| formula | symmetry | case | theory | remark | result |
|---|---|---|---|---|---|
| BiOSe(112) surface | I4/mmm, no. 139 | outermost layer Bi, subsurface Se, from the bulk band edges | r²SCAN | - | IP 4.64 eV |
| chromium aluminum boride Cr3AlB4 | Pmmm, no. 47 | (010) surface, outermost layer Cr2B2, subsurface CrAlB2 and, on the other side, outermost layer CrAlB2, subsurface Cr2B2 | r²SCAN | - | mean surface excess energy per unit area 3.16 J/m2; azimuthally averaged mean surface stress (tensile > 0) 3.0 N/m |
| c-indium oxide | - | pair made of an In-site vacancy and an O-site vacancy | r²SCAN | the host may rearrange around v_In–v_O(+2) | metastable (+1/+2) double donor level above the valence band 0.80 eV |
| I-copper tungsten sulfide | - | native Cu interstitial | r2SCAN+rVV10 with HSE06 band edges | - | E_ZPL (hole capture, initial charge 0) 1.75 eV; relaxation energy for hole capture in charge state 0 0.03 eV; PL band maximum ħω_max for radiative capture of a VBM hole in charge state 0 1.72 eV; emission FWHM at 300 K for hole capture in charge state 0 0.09 eV |
| IGZO | P2/m, no. 10 | pair made of a substitutional Si impurity at the Ga site and an In-site vacancy, alloy in an ordered configuration | HSE | Si_Ga–v_In(0) can rearrange into a lower defect; Si_Ga–v_In can rearrange into a lower defect | metastable (−1/0) acceptor level above the valence band 0.96 eV; metastable (−1/0) acceptor level below the conduction band 2.02 eV |
| sulvanite Cu3VS4 | P-43m, no. 215 | S-site vacancy | HSE | further charges may be stable | (0/+1) donor level above the valence band 0.76 eV; (0/+1) donor level below the conduction band 1.28 eV |
| Nb3S5 | P1 | (01-1) surface, ending in Nb over 5 S | r²SCAN | - | E_vac − EF 3.58 eV |
| Dy2OS2 | P2_1/c, no. 14 | S-on-O antisite | DD-RSH-CAM | 4f levels left out | (0/+2) transition level above the valence band 0.95 eV; (0/+2) transition level below the conduction band 3.01 eV |
| MgAl2SiN4 | I-42m | Li on Mg's site | HSE | further charges may be stable | (−1/0) acceptor level above the valence band 1.05 eV; (−1/0) acceptor level below the conduction band 3.43 eV |
| RhTe6Br3(10-10) surface | R-3c, no. 167 | outermost layer Br, subsurface Te, Te, Te and RhBr, from the bulk band edges | HSE | - | IP 6.35 eV |
| o-hafnium oxide | Pca2_1, no. 29 | pair made of a substitutional Sr impurity at the Hf site and a substitutional Ta impurity at the Hf site | PBE0 | - | pairing energy (energy cost of separating the pair) for (Sr_Hf-Ta_Hf)′ formed from Sr_Hf′′ + Ta_Hf^{•} 0.53 eV; pairing energy (energy cost of separating the pair) for (Sr_Hf-Ta_Hf)′′ formed from Sr_Hf′′ + Ta_Hf^{×} 0.22 eV |
| cubic perovskite BaNbO3 | Pm-3m, no. 221 | - | r²SCAN | - | computed band gap Eg 0.00 eV |